DFT results

PbSn2Te2Se (C2) by HISS+SOC -> theoretical band gap 0.35 eV
trigonal PtSnHfS6 (P312) by vdW-DF-cx (remark: doubtful: it includes the strain energy of another functional's geometry) -> energy of formation -0.84 eV per atom
Be2TeSe (Cmmm) by PBE0 (remark: doubtful: it includes the strain energy of another functional's geometry) -> energy of mixing from BeSe and BeTe in the P42/mnm structure 22.51 meV/atom
monoclinic NbS2Cl2 (C2/m) by r2SCAN+D3(BJ) -> theoretical smallest direct gap 1.655 eV
rhombohedral Li3Cs3P2 (R-3m) by WC -> volume 30.6 Å³ per atom
orthorhombic PbGe (Pmm2), lattice parameters set to SnGe values by DFT-HSE06 -> density of states within about 0.2 eV of the Fermi level 0.141 states/eV per atom
tetragonal Fe2BaPAs (I4mm) by DFT-r2SCAN -> density of states within about 0.2 eV of the Fermi level 0.555 states/eV per atom
orthorhombic Al3Ga2P3As2 (Imm2) by DFT-PBEsol -> lowest optical phonon at the zone centre (negative if imaginary) 77.85 cm⁻¹, mean electronic relative permittivity 9.799, long-wavelength refractive index (mean over directions) 3.130